Calculated properties

hexagonal Ti2AlC (No. 194), point defect Au_C | r²SCAN | Bader charge on Au -2.42 e | atomic magnetic moment of gold 0 μ_B | V_rel 23.1 Å³ | closest Au-Ti contact 2.32 Å | closest Au-Al contact 2.70 Å
hexagonal NbSi2 (No. 180), point defect Au_Si | r²SCAN | Bader charge on Au -1.05 e | atomic magnetic moment of gold 0 μ_B | V_rel 7.5 Å³ | closest Au-Si contact 2.58 Å | closest Au-Nb contact 2.72 Å